We ran r²SCAN molecular dynamics on the recoil ejection of GeH2 from the surface of H-passivated Si$_{0.5}$Ge$_{0.5}$(100)-2×1 (one H on every dimer atom) after an uptake of 3.3 HF/nm² (kick along the outward normal to the group GeH2 as a whole, which has 2 Ge-Si bonds to the surface and whose Ge lies 3.16 Å below the highest atom, 1.22 nm² cell at 0 K, one trajectory after a recoil of 6.368 eV) and found that its restoring force on the GeH$_{2}$ group at t = 309.34 fs is 0.03 eV/Å, its restoring force on the GeH$_{2}$ group at t = 405.34 fs is 0.04 eV/Å, its restoring force on the GeH$_{2}$ group at t = 510.34 fs is 0.03 eV/Å and its restoring force on the GeH$_{2}$ group at t = 627.34 fs is 0.02 eV/Å.